Computed values

Ti3NiRhIrGa3 (P-6, #174)
functional: DFT (r2SCAN)
Fermi-level density of states: 0.19 per eV per atom

V3Rh2Ir (Ima2)
functional: DFT (r2SCAN)
Fermi-level density of states: 0.51 per eV per atom

MnFe15 (Pm-3m)
functional: DFT (r2SCAN)
Fermi-level density of states: 0.52 per eV per atom

InSn (Cmmm)
functional: DFT (r2SCAN)
Fermi-level density of states: 0.48 per eV per atom

LaYGa2Al2 (P-3m1, #164)
functional: DFT (r2SCAN)
Fermi-level density of states: 0.45 per eV per atom

Y3AuZn8 (R3m, #160)
functional: DFT (r2SCAN)
Fermi-level density of states: 0.43 per eV per atom

LaFe6Al6 (Immm, #71)
functional: DFT (r2SCAN)
Fermi-level density of states: 0.49 per eV per atom

RhPt3In (Cmcm, #63)
functional: DFT (r2SCAN)
Fermi-level density of states: 0.70 per eV per atom